Calculated properties

* KLi2AcBi2 (P-3m1), Cd substituting for Li, 1 in 8: DFT (r2SCAN) lattice constant a 4.912 Å, c 9.282 Å, mean dopant-site bond length (CN = 3) 2.938 Å, ΔV_atom/V_atom 0.834 %
* Zr2TiPd3GeSi2 (Imm2, No. 44): DFT (r2SCAN) mean Zr–neighbor distance (4 nearest neighbors) 2.644 Å
* (100)-oriented AgCuAl2S4 surface (I-42m, No. 121), thickness t = 5.3 Å: DFT (r2SCAN) CBM depth below vacuum 4.9 eV
* (110)-oriented HfAlC2 surface (P4/mmm, No. 123), thickness t = 13.5 Å: DFT (r2SCAN) mean nearest-neighbor separation 2.197 Å, height difference between the highest and lowest nuclei in the film 11.35 Å, minimum interatomic distance 2.074 Å
* Sr4Pd8InGa3 (Fmm2, No. 42): DFT (r2SCAN) atomic volume 22 Å³/atom
* Cs2KCdF6 (C2/m), neutral Cs vacancy, 30-atom cell, from the pure elements: DFT (r2SCAN) (remark: doubtful) energy of formation 6.8 eV
* (010)-oriented ScInN2 surface (Pmma, No. 51), thickness t = 8.1 Å: MACE-MPA-0 (machine-learned potential) surface energy 1.6 J/m²
* (100)-oriented Hf4Ru3Ir surface (I4/mmm, No. 139), thickness t = 6.8 Å: DFT (r2SCAN) DOS within ~0.2 eV of EF 0.593 states/eV per atom
* Pb7SeTe6 (I4/mmm, No. 139), neutral V_Pb (site 2 of 4), 28 atoms per supercell, pure elements as reference: DFT (LDA) (remark: doubtful: it includes the strain energy of another functional's geometry) energy of formation 1.8 eV
* Li2O (Fm-3m, No. 225), Sc_Li, substitution level 1/32: MACE-MPA-0 (machine-learned potential) substitution energy -0.3 eV
* (010)-oriented SrN6 surface (Fddd, No. 70), thickness t = 8.6 Å: DFT-PBEsol CBM depth below vacuum 2.2 eV
* WRh3 (P63/mmc): GAM (remark: doubtful: it includes the strain energy of another functional's geometry) ΔEf -0.2 eV atom⁻¹
* (11-20)-oriented Hf3ZrCN2 surface (R3m, No. 160), thickness t = 4.8 Å: DFT-PBEsol surface energy 2.8 J/m²
* Sc3Hf2ZrIr6 (Cmmm): hybrid DFT (HSE06) DOS within ~0.4 eV of EF 0.338 states/eV per atom, excess enthalpy over a mechanical mixture of P4/mmm ScHfIr2 and P4/mmm ScZrIr2 1.037 meV per atom
* CaPd4Bi2 (P4_2/mnm, No. 136), Hf_Ca, substitution level 1/4: DFT (r2SCAN) DOS within ~0.4 eV of EF 0.497 states/eV per atom
* Zn4Se3Te (Pmm2, No. 25), I_Te, substitution level 1/4: r2SCAN+D3(BJ) lattice constant a 4.241 Å, b 8.385 Å, c 5.286 Å, mean dopant-site bond length (CN = 4) 2.827 Å, ΔV_atom/V_atom -0.419 %
* C15 TaV2, Ca_Ta, substitution level 1/8: DFT-PBEsol substitution energy 4.0 eV
* Rh6NiAl5 (Cmmm, No. 65): DFT-PBEsol B0 217 GPa
* V2MoSe6 (C2/m, No. 12): r2SCAN+D3(BJ) (remark: doubtful) DOS within ~0.2 eV of EF 0.314 states/eV per atom
* NbS (P3m1, No. 156): vdW-DF-cx DOS within ~0.4 eV of EF 0.591 states/eV per atom
* YGeBi (Cmcm), (001) surface, 10.4 Å film: DFT-PBEsol calculated energy band gap 0.0 eV
* RbBS3 (P2_1/c, No. 14): hybrid DFT (HSE06) calculated direct band gap 3.575 eV
* K4AgAu3Zr2S8 (C2, No. 5): DFT-PBEsol calculated energy band gap 1.2 eV
* orthorhombic CaTiO3 (Pnma, No. 62), Cu_Ca, substitution level 1/8: r2SCAN+D3(BJ)-ATM substitution energy 6.9 eV
* (100)-oriented ScFe4As2 surface (P4_2/mnm, No. 136), thickness t = 10.4 Å: hybrid DFT (HSE06) (remark: doubtful) work function φ 4.7 eV
* In3N2P (P3m1, No. 156), neutral V_In (site 6 of 6), supercell of 36 atoms: DFT (r2SCAN) mean outward displacement of first-shell atoms from the defect site 0.472 Å, maximum host-atom displacement 0.671 Å
* YIn3Te4 (R-3m, No. 166), neutral V_In (site 2 of 2), supercell of 32 atoms: DFT (r2SCAN) DOS within ~0.4 eV of EF 0.197 states/eV per atom
* trirutile ZnTa2O6: hybrid DFT (HSE06) calculated direct band gap 4.434 eV [experimental value: ZnTa2O6 (Pbcn): band gap = 4.36 eV]
* Sc2VPt9 (P4/mmm), neutral Pt vacancy (site 2 of 4), 24-atom cell, from the pure elements: DFT-PBEsol energy of formation 1.9 eV
* (010)-oriented HfTa5Mn6 surface (Cmmm, No. 65), thickness t = 12.9 Å: DFT-PBEsol mean nearest-neighbor separation 2.592 Å, height difference between the highest and lowest nuclei in the film 10.77 Å, minimum interatomic distance 2.560 Å
* In2SnTe (I-42d), neutral In-on-Sn antisite, 32-atom cell: hybrid DFT (HSE06) (remark: doubtful) cell spin magnetic moment 1 Bohr magnetons
* (010)-oriented Zn3SeTe2 surface (Cc, No. 9), thickness t = 12.6 Å: DFT (r2SCAN) surface energy 0.4 J/m²